First-principles data

r2SCAN+U predicts that MoP3O9 in Cc has a net magnetic moment μ of 0.00 μ_B/atom.
r2SCAN+rVV10 gives Ba2CaAl2Sb4 in C2/m an energy above the ground-state hull of 3 meV per atom, a cohesive energy (E_coh) of 3.73 eV per atom, a mass per unit volume of 4.92 g/cc and a heat of formation with spin-orbit effects included of -0.912 eV per atom.